Calculated properties

Formula, Case, Method, Remark, Substitution energy [eV]
wolframite-type MnMoO4, "Fe atom occupying a Mn lattice site, 1/4 substitution", PBE, not the ground state; doubtful: it includes the strain energy of another functional's geometry, 1.29